Computed values

Formula; System; Theory; Remark; Energy with respect to 0.5 KTaO₃ + 0.5 KNbO₃ in their perovskite phases [meV per formula unit]
perovskite KTaO₃ with 4 Ta replaced by Nb in a supercell of 8 formula units; disorder modeled by one quasirandom supercell at zero stress; DFT (LDA); not checked against measurements; 4.1